Computed values

Task: estimate the HSE06 on r2SCAN geometries result for a Ga atom (neighbours O at 1.81, 1.85 and 1.90 Å; H at 1.58 Å; nearest metal In at 2.95 Å; 1.58 Å from the defect) at an O vacancy holding one H (charge 0; as H on metal; the missing O was bonded to 1 In and 3 Ga; nearest metals Ga at 1.4 Å, Ga at 2.2 Å, In at 2.3 Å, Ga at 2.7 Å and Ga at 3.3 Å) in amorphous In-Ga oxide (In:Ga = 1:2) (remark: not checked against measurements; a learned potential made the glass; it may ionize in a larger cell; this method's Ga and In couplings were 30 to 70% too small in two measured radicals; the isotropic part lacks core polarization; this form is never the stable one in HSE06).
Answer: isotropic ⁶⁹Ga hyperfine coupling 854 MHz, principal ⁶⁹Ga hyperfine value (smallest in size) 826 MHz, principal ⁶⁹Ga hyperfine value (middle in size) 827 MHz and principal ⁶⁹Ga hyperfine value (largest in size) 909 MHz

Task: estimate the LAK on r2SCAN geometries result for a Ga atom (neighbours O at 1.82, 1.86 and 2.00 Å; nearest metal Zn at 2.55 Å; 1.9 Å from the defect) with the most spin in its sphere at an O vacancy holding one H (charge 0; as H on metal; the missing O was bonded to 1 In, 1 Ga and 2 Zn; nearest metals Zn at 1.9 Å, Ga at 1.9 Å, Zn at 2.4 Å, In at 2.4 Å and Ga at 2.6 Å) in amorphous 3:2:1 indium-gallium-zinc oxide (remark: not checked against measurements; a learned potential made the glass; the isotropic part lacks core polarization; this form is never the stable one in HSE06).
Answer: isotropic ⁶⁹Ga hyperfine coupling 1956 MHz, principal ⁶⁹Ga hyperfine value (smallest in size) 1871 MHz, principal ⁶⁹Ga hyperfine value (middle in size) 1875 MHz and principal ⁶⁹Ga hyperfine value (largest in size) 2122 MHz

Q: What does LAK on r2SCAN geometries give for a Ga atom (neighbours O at 1.85, 1.87, 1.89, 1.97 and 2.12 Å; nearest metal Ga at 3.00 Å; 4.21 Å from the defect) at an O vacancy with one H 2.1 Å away (charge 0; as H on metal; the missing O was bonded to 2 Ga; the metals nearest to the vacant site are Ga at 1.2 Å, Ga at 2.2 Å, Ga at 3.2 Å, Ga at 3.5 Å and Ga at 3.5 Å) in amorphous Ga2O3 (remark: not checked against measurements; a learned potential made the glass; the isotropic part lacks core polarization; this form is never the stable one in HSE06)?
A: The isotropic ⁶⁹Ga hyperfine coupling is 20.8 MHz, the principal ⁶⁹Ga hyperfine value (smallest in size) is 19.4 MHz, the principal ⁶⁹Ga hyperfine value (middle in size) is 19.9 MHz and the principal ⁶⁹Ga hyperfine value (largest in size) is 23.2 MHz.

Q: What does HSE06 on r2SCAN geometries give for a Ga atom (neighbours O at 1.82, 1.83, 1.83 and 1.86 Å; nearest metal Ga at 3.00 Å; 4.67 Å from the defect) at an O vacancy holding one H (charge 0; as H on metal; the missing O was bonded to 3 Ga; nearest metals Ga at 1.9 Å, Ga at 2.0 Å, Ga at 2.4 Å, Zn at 2.9 Å and Zn at 3.4 Å) in a-GaZnO (Ga:Zn = 1:1) (remark: not checked against measurements; a learned potential made the glass; it may ionize in a larger cell; this method's Ga and In couplings were 30 to 70% too small in two measured radicals; the isotropic part lacks core polarization; this form is never the stable one in HSE06)?
A: The isotropic ⁶⁹Ga hyperfine coupling is 93.0 MHz, the principal ⁶⁹Ga hyperfine value (smallest in size) is 90.0 MHz, the principal ⁶⁹Ga hyperfine value (middle in size) is 91.0 MHz and the principal ⁶⁹Ga hyperfine value (largest in size) is 98.0 MHz.

Task: estimate the DFT-r2SCAN result for a Ga atom (neighbours O at 1.82, 1.83 and 1.85 Å; nearest metal Zn at 2.68 Å; 2.71 Å from the defect) at an O vacancy holding one H (charge 0; as H on metal; the missing O was bonded to 1 Ga and 2 Zn; nearest metals Zn at 1.8 Å, Zn at 2.1 Å, Zn at 2.7 Å, Ga at 2.7 Å and Zn at 2.8 Å) in a-GaZnO (Ga:Zn = 1:5) (remark: not checked against measurements; a learned potential made the glass; this method's Ga and In couplings were 30 to 70% too small in two measured radicals; the isotropic part lacks core polarization; this form is never the stable one in HSE06).
Answer: isotropic ⁶⁹Ga hyperfine coupling 806 MHz, principal ⁶⁹Ga hyperfine value (smallest in size) 754 MHz, principal ⁶⁹Ga hyperfine value (middle in size) 765 MHz and principal ⁶⁹Ga hyperfine value (largest in size) 898 MHz

Q: What does HSE06 on r2SCAN geometries give for a Ga atom (neighbours O at 1.85, 1.91, 1.92, 1.93 and 2.11 Å; nearest metal Ga at 2.82 Å; 4.23 Å from the defect) at an O vacancy (charge +1; the missing O was bonded to 1 In and 2 Ga; nearest metals In at 2.1 Å, Ga at 2.2 Å, Ga at 2.4 Å, Ga at 2.8 Å and Ga at 2.8 Å) in a-InGaO (In:Ga = 1:5) (remark: not checked against measurements; a learned potential made the glass; this method's Ga and In couplings were 30 to 70% too small in two measured radicals; the isotropic part lacks core polarization; this form is never the stable one in HSE06)?
A: The isotropic ⁶⁹Ga hyperfine coupling is 46.6 MHz, the principal ⁶⁹Ga hyperfine value (smallest in size) is 44.9 MHz, the principal ⁶⁹Ga hyperfine value (middle in size) is 45.2 MHz and the principal ⁶⁹Ga hyperfine value (largest in size) is 49.7 MHz.

Task: estimate the LAK on r2SCAN geometries result for the metal with the most spin at an O vacancy (charge +1) in a-InGaO (In:Ga = 1:1) (remark: not checked against measurements; a learned potential made the glass; the isotropic part lacks core polarization; such forms are almost never the stable ones; some sites may ionize in a larger cell; some sites aren't minima in HSE06).
Answer: isotropic ⁶⁹Ga hyperfine coupling (mean over 15 sites where that is Ga) 1774 MHz, isotropic ⁶⁹Ga hyperfine coupling (lowest of 15 sites where that is Ga) 723 MHz, isotropic ⁶⁹Ga hyperfine coupling (highest of 15 sites where that is Ga) 3628 MHz, scatter (1σ) of the isotropic ⁶⁹Ga hyperfine coupling (over 15 sites where that is Ga) 804 MHz and isotropic ⁶⁹Ga hyperfine coupling (mean over the 12 sites where it's bonded to 3 O) 1868 MHz